[r²SCAN] Ba₃P₂O₆ [P1̄]: ρ_calc = 4.75 g/cc, decomposition energy (negative if stable) = 180 meV per atom, E_coh = 5.48 eV per atom
[r²SCAN] KB₆ [Pm3̄m]: ρ_calc = 2.31 g/cc, decomposition energy (negative if stable) = -8 meV per atom, E_coh = 5.51 eV per atom, N(E_F) = 0.17 per eV per atom [expt.: density = 2.28 g/cm³ (cubic, theoretical density)]
[r²SCAN] Ti₂N [P4/nmm]: ρ_calc = 4.98 g/cc, decomposition energy (negative if stable) = 86 meV per atom, E_coh = 6.09 eV per atom, N(E_F) = 0.46 per eV per atom [expt.: Ti2N (P42/mnm): density = 4.91 g/cm³ (X-ray density)]
[r²SCAN] CrCoIr2 [Pmm2]: ρ_calc = 15.82 g/cc, decomposition energy (negative if stable) = 113 meV per atom, E_coh = 5.69 eV per atom, N(E_F) = 0.73 per eV per atom
[r²SCAN] CoTl₂F₄ [I4/mmm]: ρ_calc = 7.69 g/cc, decomposition energy (negative if stable) = -4 meV per atom, E_coh = 3.84 eV per atom
[r²SCAN] SnMg₂N [P6₃/mmc]: ρ_calc = 4.46 g/cc, decomposition energy (negative if stable) = 58 meV per atom, E_coh = 3.43 eV per atom, N(E_F) = 0.24 per eV per atom
[r²SCAN] GaNaP [P3̄m1]: ρ_calc = 2.82 g/cc, decomposition energy (negative if stable) = 92 meV per atom, E_coh = 2.84 eV per atom, N(E_F) = 0.03 per eV per atom
[r2SCAN+U] V₂Cu₂CaO₈ [P1̄]: ρ_calc = 3.94 g/cc, decomposition energy (negative if stable) = 46 meV per atom